Simulation summary

gas-phase dissociative electron attachment e⁻ + FeCp(NH2) → Fe(NH2) + Cp⁻ / r2SCAN-D4//ωB97X-D3(BJ) (remark: not checked against measurements; a ground state's spin is unsure) / thermochemical threshold Eth(0 K): 1.97 eV
loss of Cl⁻ from Nb(SiH₃)Cl₄ on gas-phase electron attachment to leave neutral Nb(SiH₃)Cl₃ / B2GP-PLYP-D3(BJ)//ωB97X-D3(BJ) (remark: not checked against measurements) / thermochemical threshold Eth(0 K): -0.07 eV
the gas-phase dissociative electron attachment e⁻ + Mo(CO)3(PF3) → Mo(CO)2(PF3)⁻ + CO / r2SCAN-D4//ωB97X-D3(BJ) (remark: not checked against measurements) / thermochemical threshold Eth(0 K): 0.25 eV
the gas-phase dissociative electron attachment e⁻ + Ta(SH)3 → Ta(SH)2 + SH⁻ / PBE0-D3(BJ)//ωB97X-D3(BJ) (remark: not checked against measurements; a ground state's spin is unsure; the neutral has a lower form) / thermochemical threshold Eth(0 K): 1.69 eV
gas-phase dissociative ionization e⁻ + ScEtCl2 → ScEtCl + Cl⁺ + 2 e⁻ / r2SCAN-D4//ωB97X-D3(BJ) (remark: not checked against measurements) / thermochemical threshold Eth(0 K): 18.45 eV
the gas-phase dissociative electron attachment e⁻ + ZrCl3(OCH2CF3) → ZrCl2(OCH2CF3) + Cl⁻ / ωB97M-V//ωB97X-D3(BJ) (remark: not checked against measurements) / thermochemical threshold Eth(0 K): 1.36 eV
the gas-phase dissociative ionization e⁻ + HfCp2Br → HfCpBr + Cp⁺ + 2 e⁻ / B2GP-PLYP-D3(BJ)//ωB97X-D3(BJ) (remark: not checked against measurements; a ground state's spin is unsure) / thermochemical threshold Eth(0 K): 12.98 eV
loss of F⁻ from RuO₃F₂ on gas-phase electron attachment to leave neutral RuO₃F / ωB97M-V//ωB97X-D3(BJ) (remark: not checked against measurements; the double hybrid and the other functionals disagree; spin-contaminated) / thermochemical threshold Eth(0 K): -1.70 eV
gas-phase ion-pair formation e⁻ + CF3CH=CHF → CF3⁻ + CHF=CH⁺ (rearranged) + e⁻, parent molecule: (E)-1,3,3,3-tetrafluoropropene / r2SCAN-D4//ωB97X-D3(BJ) (remark: not checked against measurements) / thermochemical threshold Eth(0 K): 11.65 eV
gas-phase electron-impact dissociative ionization e + SiCl₂(OH₂) → SiCl(OH₂)⁺ + Cl + 2e / CCSD(T)//ωB97X-D3(BJ) (remark: not checked against measurements) / thermochemical threshold Eth(0 K): 10.65 eV
the gas-phase dissociative electron attachment e⁻ + MgF(NH2) → MgF⁻ + NH2 / B2GP-PLYP-D3(BJ)//ωB97X-D3(BJ) (remark: not checked against measurements) / thermochemical threshold Eth(0 K): 2.21 eV
gas-phase dissociative electron attachment e⁻ + PH2(OSiMe3) → PH(OSiMe3) + H⁻ / CCSD(T)//ωB97X-D3(BJ) (remark: not checked against measurements) / thermochemical threshold Eth(0 K): 2.53 eV
gas-phase dissociative ionization e⁻ + AlMe2(tBu) → AlMe2 + tBu⁺ + 2 e⁻ / CCSD(T)//ωB97X-D3(BJ) (remark: not checked against measurements) / thermochemical threshold Eth(0 K): 9.82 eV
gas-phase dissociative ionization e⁻ + SnCl3(NMe2) → SnCl2(NMe2) + Cl⁺ + 2 e⁻ / ωB97M-V//ωB97X-D3(BJ) (remark: not checked against measurements) / thermochemical threshold Eth(0 K): 16.28 eV
dissociative attachment process e + CH₃Br → H + CH₂Br⁻ in the gas phase / ωB97M-V//ωB97X-D3(BJ) (remark: not checked against measurements) / thermochemical threshold Eth(0 K): 3.36 eV
gas-phase dissociative ionization e⁻ + AlMe3(NCMe) → AlMe2(NCMe) + CH3⁺ + 2 e⁻, NCMe: acetonitrile / CCSD(T)//ωB97X-D3(BJ) (remark: not checked against measurements) / thermochemical threshold Eth(0 K): 13.05 eV
EI fragmentation RuH₂(CO)₂ + e⁻ → [CO]⁺ + RuH₂(CO) + 2e⁻ (gas phase) / B2GP-PLYP-D3(BJ)//ωB97X-D3(BJ) (remark: not checked against measurements) / thermochemical threshold Eth(0 K): 15.79 eV
gas-phase dissociative ionization e⁻ + Ga(MeCp)Me → Ga(MeCp)⁺ + CH3 + 2 e⁻ / r2SCAN-D4//ωB97X-D3(BJ) (remark: not checked against measurements) / thermochemical threshold Eth(0 K): 8.16 eV
electron-induced heterolytic dissociation AlCl₂(OH₂) → AlCl₂⁻ + H₂O⁺ in the gas phase / B2GP-PLYP-D3(BJ)//ωB97X-D3(BJ) (remark: not checked against measurements) / thermochemical threshold Eth(0 K): 11.02 eV
gas-phase dissociative electron attachment e⁻ + MeCHO → CH3CO⁻ + H, parent molecule: acetaldehyde / PBE0-D3(BJ)//ωB97X-D3(BJ) (remark: not checked against measurements) / thermochemical threshold Eth(0 K): 3.39 eV
the gas-phase ion-pair formation e⁻ + SnMe3(vinyl) → SnMe2(vinyl)⁺ + CH3⁻ + e⁻ / PBE0-D3(BJ)//ωB97X-D3(BJ) (remark: not checked against measurements) / thermochemical threshold Eth(0 K): 9.18 eV
the gas-phase ion-pair formation e⁻ + InCl3(AsH3) → InCl3⁻ + AsH3⁺ + e⁻ / ωB97M-V//ωB97X-D3(BJ) (remark: not checked against measurements) / thermochemical threshold Eth(0 K): 7.85 eV
electron-impact fragmentation of Zr(NH₂)₄ gas into the positive ion Zr(NH₂)₃⁺ and the negative ion NH₂⁻ / B2GP-PLYP-D3(BJ)//ωB97X-D3(BJ) (remark: not checked against measurements) / thermochemical threshold Eth(0 K): 9.35 eV
the gas-phase ion-pair formation e⁻ + ReBr5 → ReBr4⁺ + Br⁻ + e⁻ / ωB97M-V//ωB97X-D3(BJ) (remark: not checked against measurements) / thermochemical threshold Eth(0 K): 6.62 eV